Simulation summary

Compound, Symmetry, System, Theory, Remark, Result, measured
(010)-oriented Cu2HgSe2S surface, Cmc21, -, r²SCAN, -, work function φ 5.73 eV, -
Sc2In4O9, P-3c1, -, HSE, -, calculated direct band gap 4.14 eV, -
(11-2)-oriented MnFe2Ga3 surface, C2/m, -, r²SCAN, -, work function φ 4.59 eV, -
RbCuO2, Cmcm, -, HSE, -, calculated direct band gap 3.41 eV, -
V4O9, Pnma, -, r²SCAN+U, -, ρ_calc 3.82 g/cm^3; ΔE vs. competing phases 9 meV per atom; D(EF) 0.10 per eV per atom, "density = 3.77 g/cm³ (orthorhombic, X-ray density)"
Y3AlO6, Cmc21, -, diffusion Monte Carlo on cohesion (with LDA's fixed nodes), -, diffusion Monte Carlo cohesive energy 7.12 eV per atom, -
cesium hexafluorocobaltate(IV), Fm-3m, "(551)-oriented surface, NM calculation", r²SCAN, -, surface energy per unit area 0.18 J m-2, -
Mg14AlBi, P-6m2, -, r²SCAN, -, magnetic moment 0.00 μB per atom, -
Sc4AsS3, I4/mmm, -, r²SCAN, -, enthalpy of formation -2.00 eV per atom, -
CaFe4Al8, I4/mmm, -, r²SCAN, -, magnetic moment 0.61 μB per atom, -
CuAl5S8, F-43m, -, "a learned potential, quasi-harmonic to first order, on a structure that the potential relaxed and DFT didn't", -, linear thermal expansion coefficient αc at 300 K calculated with a machine learning interatomic potential 8.0 10⁻⁶/K, -
Ti4SiN2, Cmcm, -, r²SCAN, -, mean atomic volume 12.1 A^3/atom, -
Ba2Bi2O2Te3, C2/m, -, r²SCAN+rVV10, -, B0 37 GPa, -
Mn2Be3B2, C2/m, -, r²SCAN, -, maximum atomic magnetic moment μ_max 1.94 μB; Js 0.00 T; absolute DOS spin polarization at EF 0.00 %; energy change from FM to the most stable non-FM ordering -21 meV per magnetic atom, -
hexagonal Li2O2, P63/mmc, -, HSE, -, magnetic moment 0.00 μB per atom, -
HgAl2O(BO3)2, R32, -, r²SCAN, -, mean atomic volume 13.1 A^3/atom, -
(311)-oriented NdCdIn2 surface, P4/mmm, -, r²SCAN, -, surface energy per unit area 0.96 J m-2, -
ZrMoN2, Pnma, -, r²SCAN, -, magnetic moment 0.00 μB per atom, -
KAg2Te2, P21/m, -, r²SCAN+rVV10, -, mean atomic volume 27.8 A^3/atom, -
Rb2AlH4F, P4/mmm, -, r²SCAN, -, mean atomic volume 17.7 A^3/atom, -
LiFeSiO4, Pc, -, r²SCAN+U, -, magnetic moment 0.00 μB per atom, -
Ti3Ni3Zn2Ga, Amm2, -, r²SCAN, -, magnetic moment 0.00 μB per atom, -
Sc6Ni2Ru, I4/mcm, -, r²SCAN, the crystal is unstable, energy released on H2 uptake 2.35 eV per molecule, -
In2AlAs3, I-4m2, -, r²SCAN, -, enthalpy of formation -0.45 eV per atom, -